First-principles data

According to PBEsol (partly with r2SCAN force constants) + T-matrix and Boltzmann transport, Rh_C in 3C-carborundum (defects of charge +1, ignoring scattering from mobile carriers) (remark: the same calculation in r2SCAN missed its lab check on dopants that give free carriers; the defect's scattering is probably a little low; may not be converged in the phonon mesh; rough, as it's largely extrapolated to long waves; from a small supercell, whose images affect the defect strongly) has a phonon heat conductivity for 1 × 10²¹ defects per cubic centimeter at 300 K of 54.9 W m-1 K-1.

At the r2SCAN level, an O atom (bonded to 3 In and 1 Ga at 2.00 to 2.27 Å) in amorphous In-Ga mixed oxide with a molar In-to-Ga ratio of 2:1 (melt-quench model no. 2, without defects) (remark: such values missed their lab check; a learned potential made the glass) shows a ¹⁷O NMR quadrupolar coupling parameter C_Q of -1.92 MHz and an EFG asymmetry parameter η of 0.54.